Computed values

Crystal  Case  Functional  Remark  Result
Ge(111) with a monolayer of H (one on each outermost Ge atom)  etch step (*Ge)SiHF2 + HCl(g) → *GeH + SiHClF2(g) (HCl breaking the last Si-Ge back bond), A$_{cell}$ = 1.25 nm²  transition-state theory on HSE06-D3(BJ)//r2SCAN+rVV10 with a ωB97M-V cluster correction  r2SCAN+rVV10 missed its lab check on barriers  log10 reaction rate (s⁻¹ per free site, from gas, 1 Torr, 25 °C) -20.4; log10 reaction rate (s⁻¹ per free site, from gas, 1 Torr, 250 °C) -10.7; log10 reaction rate (s⁻¹ per free site, from gas, 1 Torr, 600 °C) -5.4; log10 of the rate constant in s⁻¹ for passage from the adsorbed state through the TS at 25 °C -14.2; log10 of the rate constant in s⁻¹ for passage from the adsorbed state through the TS at 250 °C -3.4
GaAs (110) surface, otherwise clean  reaction AsH3(g) + CH3* → AsH2* + CH4(g) (exchange with a surface group; the molecule's H atom bonds to the surface group's C atom, and the rest of the molecule stays on the surface) at a surface Ga atom, H* on an As next to the site, 1.35 nm² cell  transition-state theory on rev-vdW-DF2//r2SCAN+rVV10  not checked against measurements; the barrier may be largely the molecule's release from another site  base-10 logarithm of the per-site rate (s⁻¹, per free site) of barrier crossing from the gas at 1 Torr and 400 °C -6.4; base-10 logarithm of the per-site rate (s⁻¹, per free site) of barrier crossing from the gas at 1 Torr and 550 °C -4.8; base-10 logarithm of the per-site rate (s⁻¹, per free site) of barrier crossing from the gas at 1 Torr and 700 °C -3.7; common logarithm of the rate constant in s⁻¹ for the adsorbed reactant to cross the barrier at 400 °C 0.2; common logarithm of the rate constant in s⁻¹ for the adsorbed reactant to cross the barrier at 550 °C 2.3; common logarithm of the rate constant in s⁻¹ for the adsorbed reactant to cross the barrier at 700 °C 3.8
hydroxylated α-cristobalite SiO$_2$(101) with 4.9 single silanols per nm²  reaction O-SiH3* + H2O2 → O-SiH2(OOH)* + H2 (co-reactant's ligand exchange; following O-H* + SiH3(NiPr2) → O-SiH3* + HNiPr2; the grafted Si is bonded to one O of the surface), in-plane supercell area 1.63 nm²  transition-state theory on ωB97M-V//r2SCAN+rVV10  r2SCAN+rVV10 missed its lab check on barriers; a lower path may exist  base-10 logarithm of the per-site rate (s⁻¹, per free site) of barrier crossing from the gas at 1 Torr and 100 °C -10.4; base-10 logarithm of the per-site rate (s⁻¹, per free site) of barrier crossing from the gas at 1 Torr and 200 °C -8.3; base-10 logarithm of the per-site rate (s⁻¹, per free site) of barrier crossing from the gas at 1 Torr and 300 °C -6.9; base-10 logarithm of the per-site rate (s⁻¹, per free site) of barrier crossing from the gas at 1 Torr and 400 °C -5.9; common logarithm of the rate constant in s⁻¹ for the adsorbed reactant to cross the barrier at 100 °C -6.9; common logarithm of the rate constant in s⁻¹ for the adsorbed reactant to cross the barrier at 200 °C -3.1
stepped (0001) surface of 4H-SiC (bilayer step height), all other surface sites capped by H  reaction C2H2(g) → C2H2* (addition to dangling bonds; one C atom bonds to the bare site) at a bare C atom at a step's edge, H* on an C next to the site, 2.62 nm² cell  transition-state theory on ωB97M-V//r2SCAN+rVV10  r2SCAN+rVV10 missed its lab check on barriers  base-10 logarithm of the per-site rate (s⁻¹, per free site) of barrier crossing from the gas at 1 Torr and 1100 °C 2.5; base-10 logarithm of the per-site rate (s⁻¹, per free site) of barrier crossing from the gas at 1 Torr and 1350 °C 2.7; base-10 logarithm of the per-site rate (s⁻¹, per free site) of barrier crossing from the gas at 1 Torr and 1600 °C 2.9
Si(001)-(2×1):H surface, apart from the reacting sites  reaction Si3H8(g) → Si2H5* + SiH3* (dissociative adsorption) at the two atoms of one dimer (bare Ge and bare Ge), in-plane supercell area 2.36 nm²  transition-state theory on ωB97M-V//r2SCAN+rVV10  r2SCAN+rVV10 missed its lab check on barriers  base-10 logarithm of the per-site rate (s⁻¹, per free site) of barrier crossing from the gas at 1 Torr and 400 °C 1.8; base-10 logarithm of the per-site rate (s⁻¹, per free site) of barrier crossing from the gas at 1 Torr and 600 °C 1.5; base-10 logarithm of the per-site rate (s⁻¹, per free site) of barrier crossing from the gas at 1 Torr and 800 °C 1.3; base-10 logarithm of the per-site rate (s⁻¹, per free site) of barrier crossing from the gas at 1 Torr and 1000 °C 1.3; common logarithm of the rate constant in s⁻¹ for the adsorbed reactant to cross the barrier at 400 °C 8.5; common logarithm of the rate constant in s⁻¹ for the adsorbed reactant to cross the barrier at 600 °C 9.2
Si(100)-(2×1), with one Cl on each dimer atom  etch step (*Si)2(*SiCl)Si• + COF2(g) → (*Si)2(*SiCl)SiF + COF(g) (the dangling bond taking F from COF2), 1.18 nm² cell  transition-state theory on rev-vdW-DF2//r2SCAN+rVV10  r2SCAN+rVV10 missed its lab check on barriers; semilocal DFT tends to lower or remove radicals' barriers  log10 reaction rate (s⁻¹ per free site, from gas, 1 Torr, 25 °C) -9.0; log10 reaction rate (s⁻¹ per free site, from gas, 1 Torr, 250 °C) -3.8; log10 reaction rate (s⁻¹ per free site, from gas, 1 Torr, 600 °C) -0.7
NH$_2$/H-terminated AlN(10$\bar{1}$0), with one NH$_2$ per surface Al and one H per surface N  reaction N-AlCl2* + NH3 → N-AlCl(NH2)* + HCl (co-reactant's ligand exchange; following N-H* + AlCl3 → N-AlCl2* + HCl; the grafted Al is bonded to one N and two NH2 of the surface), in-plane supercell area 0.93 nm²  transition-state theory on r2SCAN+rVV10  this method missed its lab check on barriers; a higher saddle may lie on the way; the products lie above the transition state  base-10 logarithm of the per-site rate (s⁻¹, per free site) of barrier crossing from the gas at 1 Torr and 100 °C -4.4; base-10 logarithm of the per-site rate (s⁻¹, per free site) of barrier crossing from the gas at 1 Torr and 200 °C -3.1; base-10 logarithm of the per-site rate (s⁻¹, per free site) of barrier crossing from the gas at 1 Torr and 300 °C -2.3; base-10 logarithm of the per-site rate (s⁻¹, per free site) of barrier crossing from the gas at 1 Torr and 400 °C -1.7; common logarithm of the rate constant in s⁻¹ for the adsorbed reactant to cross the barrier at 100 °C -0.1; common logarithm of the rate constant in s⁻¹ for the adsorbed reactant to cross the barrier at 200 °C 2.4
bare (100) surface of MgO  etch step Br2(g) → Br (on 1 Mg) + Br (on 1 O) (Br2 breaking its Br-Br bond), A$_{cell}$ = 1.41 nm²  transition-state theory on HSE06-D3(BJ)//r2SCAN+rVV10  not checked against measurements  log10 reaction rate (s⁻¹ per free site, from gas, 1 Torr, 250 °C) 1.2; log10 reaction rate (s⁻¹ per free site, from gas, 1 Torr, 600 °C) 1.8; log10 of the rate constant in s⁻¹ for passage from the adsorbed state through the TS at 25 °C -3.7; log10 of the rate constant in s⁻¹ for passage from the adsorbed state through the TS at 250 °C 3.4; log10 of the rate constant in s⁻¹ for passage from the adsorbed state through the TS at 600 °C 7.1
amorphous-state AlF$_3$  ligand transfer F* + SiCl4 → Cl* + SiFCl3, which hands Cl to a top Al atom (originally bonded to 5 F), 1.39 nm² slab cell  transition-state theory on HSE06-D3(BJ)//r2SCAN+rVV10  r2SCAN+rVV10 missed its lab check on barriers; a higher saddle may lie on the way; one site of one small amorphous model; the barrier may be largely the molecule's release from another site  log10 of the rate per empty site in s⁻¹ for gas-phase reactant at 1 Torr crossing the barrier at 150 °C -5.2; log10 of the rate per empty site in s⁻¹ for gas-phase reactant at 1 Torr crossing the barrier at 250 °C -4.1; log10 of the rate per empty site in s⁻¹ for gas-phase reactant at 1 Torr crossing the barrier at 350 °C -3.3; lg(k/s⁻¹) at 150 °C, reactant already adsorbed -2.0; lg(k/s⁻¹) at 250 °C, reactant already adsorbed 0.6; lg(k/s⁻¹) at 350 °C, reactant already adsorbed 2.4
InF$_3$(01$\bar{1}$2) surface  ligand transfer F* + BCl3 → Cl* + BFCl2, which hands Cl to a top In atom (originally bonded to 6 F), 1.17 nm² slab cell  transition-state theory on ωB97M-V//r2SCAN+rVV10  r2SCAN+rVV10 missed its lab check on barriers; a lower path may exist; the saddle may be that of another motion  log10 of the rate per empty site in s⁻¹ for gas-phase reactant at 1 Torr crossing the barrier at 350 °C 4.2; lg(k/s⁻¹) at 150 °C, reactant already adsorbed 11.7; lg(k/s⁻¹) at 250 °C, reactant already adsorbed 12.0
HfO$_2$(001) (monoclinic phase, bare surface)  etch step CH2F2(g) → CH2F (on 1 Hf and 1 O) + F (on 2 Hf) (CH2F2 breaking its C-F bond), 1.06 nm² slab cell  transition-state theory on RPBE//r2SCAN+rVV10  not checked against measurements; the surface is metastable, as it has a lower form  log10 of the rate per empty site in s⁻¹ for gas-phase reactant at 1 Torr crossing the barrier at 25 °C -18.5; log10 of the rate per empty site in s⁻¹ for gas-phase reactant at 1 Torr crossing the barrier at 250 °C -10.0; log10 of the rate per empty site in s⁻¹ for gas-phase reactant at 1 Torr crossing the barrier at 600 °C -5.2
bare amorphous InGaZnO4  etch step PF3(g) → F (on 1 In and 1 Zn) + PF2 (on 1 O) (PF3 breaking its P-F bond), 1.16 nm² cell  transition-state theory on rev-vdW-DF2//r2SCAN+rVV10  not checked against measurements; one patch of a glass that a learned potential made  log10 reaction rate (s⁻¹ per free site, from gas, 1 Torr, 25 °C) 2.4; log10 reaction rate (s⁻¹ per free site, from gas, 1 Torr, 250 °C) 1.6; log10 reaction rate (s⁻¹ per free site, from gas, 1 Torr, 600 °C) 1.3; log10 of the rate constant in s⁻¹ for passage from the adsorbed state through the TS at 25 °C 4.7; log10 of the rate constant in s⁻¹ for passage from the adsorbed state through the TS at 250 °C 7.5; log10 of the rate constant in s⁻¹ for passage from the adsorbed state through the TS at 600 °C 9.0
TiO$_2$ termination of the clean tetragonal SrTiO$_3$(001) surface  etch step CF4(g) → CF2 (on 1 O) + 2 F (each on 1 Ti) (CF4 breaking its C-F bond), 1.21 nm² slab cell  transition-state theory on ωB97M-V//r2SCAN+rVV10  not checked against measurements  log10 of the rate per empty site in s⁻¹ for gas-phase reactant at 1 Torr crossing the barrier at 25 °C -31.2; log10 of the rate per empty site in s⁻¹ for gas-phase reactant at 1 Torr crossing the barrier at 250 °C -17.1; log10 of the rate per empty site in s⁻¹ for gas-phase reactant at 1 Torr crossing the barrier at 600 °C -9.3; lg(k/s⁻¹) at 25 °C, reactant already adsorbed -25.8; lg(k/s⁻¹) at 250 °C, reactant already adsorbed -9.7; lg(k/s⁻¹) at 600 °C, reactant already adsorbed -1.1
β-Si3N4(0001) with 6.0 F and 6.0 NH per nm²  etch step (*N)2SiF2 + HF(g) → (*N)SiF3 + *NH (HF breaking the Si-N back bond; once the site has reacted with 1 HF; the site also has a dative bond to *NH2), 1.50 nm² cell  transition-state theory on RPBE//r2SCAN+rVV10  r2SCAN+rVV10 missed its lab check on barriers  log10 reaction rate (s⁻¹ per free site, from gas, 1 Torr, 25 °C) -18.5; log10 reaction rate (s⁻¹ per free site, from gas, 1 Torr, 250 °C) -9.6; log10 reaction rate (s⁻¹ per free site, from gas, 1 Torr, 600 °C) -4.8